First-principles data

According to r2SCAN, an O atom (bonded to 1 In, 1 Ga and 1 Zn at 1.91 to 2.01 Å) in amorphous InGaZnO4 (quenched, defect-free, sample ID 2) (remark: such values missed their lab check; a learned potential made the glass) has a C_Q(¹⁷O) of 4.61 MHz and a ηQ of 0.58.